Simulation summary

Task: estimate the r²SCAN on r²SCAN+rVV10 geometries result for a C atom (in C8H13Pt; bonded to H, 2 C and Pt) of reacted Pt(MeCp)Me3 (split into C8H13Pt (on Ge and Si) and CH3 (on Si)) on Si₀.₅Ge₀.₅(100)-p(2×2) (clean, asymmetric-dimer model) (surface coverage 0.82 nm⁻²) (remark: one random arrangement of the alloy; other products may be lower; less sure, as electrons probably drifted into a level that the hole pulls down).
Answer: Bader atomic charge q(C) in the core-hole final state, hole charge counted -1.18 e and adsorbate Bader electron gain in the core-hole state (overstates charge transfer) 0.32

Task: estimate the one-shot HSE06 on r²SCAN+rVV10 orbitals and geometries result for a freestanding Hf₀.₅Zr₀.₅O₂ membrane with (001) faces and 3 cation layers, derived from the polar oIII polymorph (Pca2_1) (c-axis polarization, alternating hafnium and zirconium planes, uptake of 2 H₂O per face, negative face gaining 1 H⁺ from the positive face, both per 26 Å² cell) (remark: not checked against measurements; the bare film is only metastable).
Answer: H₂O adsorption energy per cell relative to the bare film (negative = favorable) -7.453 eV

Task: estimate the r²SCAN with a full core hole result for an O atom (neighbours Ga at 1.95 Å (which has 6 O), Ga at 2.00 Å (5 O), Ga at 2.02 Å (5 O), In at 2.33 Å (6 O)) in amorphous In-Ga oxide (In:Ga = 1:1) (defect-free, quenched sample 5, 1 eV broadening, energy scale calibrated to ZnO's measured peak) (remark: not checked against measurements; a learned potential made the glass).
Answer: O K-edge absorption cross section at the 1st of 3 peaks 1.23 Mb, σ_peak (O K-edge, 2nd of 3 peaks) 0.74 Mb and O K-edge XAS peak height (absolute cross section, 3rd of 3 peaks) 0.97 Mb

Q: What does r²SCAN+rVV10 on rev-vdW-DF2 geometries give for an ordered monolayer of the phosphonic acid C6H7O3P (R-PO(OH)2 → RPO3H* + H*, R = phenyl, H* on a surface anion) on bare β-Ga2O3(010) (1.46 molecules per nm², 1 per cell) (remark: this kind of calculation missed its lab check; such changes were mostly too negative; protons moved, so the layer isn't quite the equation's product)?
A: The work function shift ΔΦ on coating (vacuum-level step, excluding band bending) is 0.75 eV.

Task: estimate the binary-encounter-Bethe (BEB) theory on Hartree-Fock orbitals with an ωB97M-V threshold result for gaseous Si(allyl)H3 (name: (allyl)silane) (remark: this method missed its lab check).
Answer: peak electron-impact total ionization cross section (TICS) 11.5 Å²

Q: What does r²SCAN+rVV10 give for the Al(111)/w-Al₀.₆₇Sc₀.₃₃N(0001)/Al(111) capacitor in short circuit (8 cation planes thick, ordered alloy with zigzag chains of the rarer cation, fcc Al strained to fit the film, abrupt single-domain model, polarized from bottom to top, with one N vacancy in the outermost layer at the top interface, one per 55 Å², neutral cell, planes counted from the interface that the polarization points away from) (remark: not checked against measurements; an electrode reconstructed)?
A: The polar cation–anion offset (out of plane, cation plane no. 7) is 0.49 angstrom and the polar cation–anion offset (out of plane, cation plane no. 8) is 0.58 angstrom.

Q: What does PBEsol give for randomly placed Al vacancies in CoAl (Pm-3m) (11.8 per 100 lattice sites, or 24% of the Al sites, begun with parallel moments) (remark: not fully relaxed)?
A: The average local moment magnitude is 0.19 Bohr magnetons and the maximum absolute atomic magnetic moment is 1.69 Bohr magnetons.

Q: What does LDA give for Li/Zr co-doped zinc-blende GaN (8.33% Li and 16.7% Zr, as fractions of cation sites) (zero external stress, random alloy modelled by one Ga₃₆Zr₈Li₄N₄₈ SQS) (remark: not checked against measurements)?
A: The total energy difference with respect to the wurtzite phase is 74.7 meV per formula unit.

Task: estimate the PBEsol ΔSCF on r²SCAN+rVV10 geometries result for a C atom (in a molecule with no bond to the surface; bonded to 3 H and C; one of 4 alike) of intact adsorbed SiH3(NiPr2) on bare Rh(111) (coverage 1.01 per nm²) (remark: its lab check passed, but had no case like this; at best metastable, as a reacted form is lower).
Answer: E_B(C 1s) (E_F = 0, calibrated to one experimental line) 283.87 eV

Task: estimate the rev-vdW-DF2 on r²SCAN+rVV10 geometries result for one Kr atom in LaAlO₃ (amorphous) (most favorable site in one cell, center to nearest glass atom 2.32 Å before insertion, shortest contact after insertion 2.80 Å for Kr–O) (remark: not checked against measurements; a learned potential made the glass; the energy may include a settling of the glass).
Answer: E_sol (vs. free gas, < 0 if bound) 0.94 eV

Task: estimate the r²SCAN+rVV10 result for the band of the rock of NH2 bonded to Hf (2 modes per cell) at the reacting site after the step N-H* + N-Hf(NH2)3* → (N)2Hf(NH2)2* + NH3 (earlier: HfCl4 binds at N-H and loses Cl as HCl, then NH3 replaces the grafted group's Cl with NH2, releasing HCl (three times)) on AlN(101̄0) slab with a single H adsorbed on every top-layer N and a single NH₂ on every top-layer Al (slab model with a cell area of 0.9 nm²) (remark: not checked against measurements; the product may have lower forms; less sure, as it couples to atoms that were held).
Answer: IR band intensity per simulation cell (electric field along the surface normal) 0.6 km/mol

Q: What does LAK on r²SCAN geometries give for an O atom (bonded to 2 Ga and 1 Zn; 3.01 Å from the defect) (the lower in coupling of 2 such) at an O vacancy holding one H (charge +1; as H on metal; the missing O was bonded to 2 Ga and 1 Zn; nearest metals Ga at 1.7 Å, Zn at 3.0 Å, Ga at 3.0 Å, Ga at 3.2 Å and Ga at 3.5 Å) in amorphous GaZnO_x (Ga/Zn = 2/1) (remark: such values missed their lab check; a learned potential made the glass; includes a lasting rearrangement of the glass)?
A: The NQCC C_Q for ¹⁷O is 4.81 MHz.